Calculated properties

Task: estimate the r2SCAN+rVV10 result for Y8ZnTe4Se3 in R-3m.
Answer: mean atoms-in-molecules (AIM) basin volume for Y 16.9 Å³, mean atoms-in-molecules (AIM) basin volume for Zn 33.4 Å³, mean atoms-in-molecules (AIM) basin volume for Te 39.9 Å³ and mean atoms-in-molecules (AIM) basin volume for Se 32.3 Å³

Q: What does r2SCAN+U give for Ce6WO12 in R-3?
A: The mean atoms-in-molecules (AIM) basin volume for Ce is 17.5 Å³, the mean atoms-in-molecules (AIM) basin volume for W is 10.5 Å³ and the mean atoms-in-molecules (AIM) basin volume for O is 14.5 Å³.